HSE06 on r2SCAN geometries predicts that an O atom (bonded to 1 In, 1 Ga and 2 Zn at 1.94 to 2.18 Å) in low-density amorphous InGaZnO4 (4.75 g/cm³) (quenched structure 8, no defects) (remark: such values missed their lab check; a learned potential made the glass) has a NQCC C_Q for ¹⁷O of -5.03 MHz.